wurtzite GaN with Ca on 16.7% of the cation sites and Si on 16.7% of the cation sites (stress-free, one quasi-random Ga32Ca8Si8N48 cell, lowest unconstrained path found for polarization reversal in 48 formula units) was studied in HSE06 on r2SCAN+rVV10 geometries (remark: not checked against measurements), where its switching barrier equals 82.6 meV per formula unit.